Computed values

FeMn2Ni [P2/m] was studied in SevenNet-l3i5 (machine-learned potential), where its formation energy per atom equals 0.05 eV/atom. tetragonal NbV4Rh5 [P4/mmm, #123] was studied in AM05 (remark: doubtful: it includes the strain energy of another functional's geometry), where its formation energy per atom equals -0.36 eV/atom. HfZrTiN3 [P21/m] was studied in LAK (remark: doubtful: it includes the strain energy of another functional's geometry), where its formation energy per atom equals -1.80 eV/atom. Within TM, orthorhombic NiMnSb2O8 [Cmmm, #65] (remark: doubtful: it includes the strain energy of another functional's geometry) is found to have a formation energy per atom of -1.54 eV/atom. Within GGA-PBEsol, hexagonal Cu3Bi [P63/mmc, #194] is found to have a formation energy per atom of 0.15 eV/atom. Within SevenNet-l3i5 (machine-learned potential), tetragonal Sn4CdS4Te [I4/m, #87] is found to have a formation energy per atom of -0.39 eV/atom. WCo5 [Cmmm] was studied in r²SCAN, where its formation energy per atom equals 0.14 eV/atom. Ba3OsSb2O6 [P-3m1] was studied in rMS-RPBEl (remark: doubtful: it includes the strain energy of another functional's geometry), where its formation energy per atom equals -1.39 eV/atom. Within rVV10, orthorhombic HgSnS2 [Amm2, #38] is found to have a formation energy per atom of -0.28 eV/atom. Within PET-OMat-S (machine-learned potential), tetragonal WNi3AlGa [P4mm, #99] is found to have a formation energy per atom of -0.31 eV/atom. Within HSE06, triclinic Ca2CrN3 [P-1, #2] is found to have a formation energy per atom of -0.85 eV/atom. InPO [C2/m] was studied in rev-vdW-DF2, where its formation energy per atom equals -0.75 eV/atom. InB4N5 [Imm2] was studied in PET-MAD-S 1.6 (machine-learned potential), where its formation energy per atom equals -0.72 eV/atom. orthorhombic HfV2N [Cmmm, #65] was studied in r²SCAN, where its formation energy per atom equals -0.89 eV/atom. Within WC, rhombohedral PbZn6Te7 [R3m, #160] (remark: doubtful: it includes the strain energy of another functional's geometry) is found to have a formation energy per atom of -0.21 eV/atom. RbTlRuF6 [F-43m] was studied in r²SCAN, where its formation energy per atom equals -2.30 eV/atom. CoIrSi4 [P4/mmm] was studied in PET-OMat-S (machine-learned potential), where its formation energy per atom equals -0.46 eV/atom. Within HSE06+D3(BJ), ZrNb2WSe8 [Pmm2] (remark: doubtful: it includes the strain energy of another functional's geometry) is found to have a formation energy per atom of -0.91 eV/atom. Within SOGGA11, Al8P5As3 [Pm] is found to have a formation energy per atom of -0.71 eV/atom. rhombohedral Hg7Se6Te [R3m, #160] was studied in r²SCAN, where its formation energy per atom equals -0.23 eV/atom. Within PET-MAD-S 1.6 (machine-learned potential), monoclinic NaAlAs [C2/m, #12] is found to have a formation energy per atom of -0.55 eV/atom. LuCuO2 [R-3m] was studied in vdW-DF-C09, where its formation energy per atom equals -2.49 eV/atom. rhombohedral Hg4SnSe5 [R-3m, #166] was studied in r²SCAN, where its formation energy per atom equals -0.20 eV/atom. monoclinic CdAg3 [C2/m, #12] was studied in RPA@r2SCAN, where its formation energy per atom equals -0.05 eV/atom. La5Bi4As [Immm] was studied in GGA-PBEsol, where its formation energy per atom equals -1.14 eV/atom. tetragonal ordered YAs0.5P0.5 [P4/mmm, #123] was studied in SevenNet-0 (machine-learned potential), where its formation energy per atom equals -1.57 eV/atom. Within LDA, triclinic C20F18N4 [P-1, #2] (remark: doubtful: it includes the strain energy of another functional's geometry) is found to have a formation energy per atom of -0.87 eV/atom. Ge6Se5Te [C2/m] was studied in TM (remark: doubtful: it includes the strain energy of another functional's geometry), where its formation energy per atom equals -0.16 eV/atom. Within LAK, trigonal In3Al3As5Sb [P3m1, #156] (remark: doubtful: it includes the strain energy of another functional's geometry) is found to have a formation energy per atom of -0.40 eV/atom. hexagonal KBaMo6Se6 [P-6, #174] was studied in HSE06, where its formation energy per atom equals -0.89 eV/atom. rhombohedral Sc2SbS [R-3m, #166] was studied in optB88-vdW, where its formation energy per atom equals -1.54 eV/atom. rhombohedral Te7O6F30 [R-3, #148] was studied in r2SCAN+rVV10, where its formation energy per atom equals -2.00 eV/atom.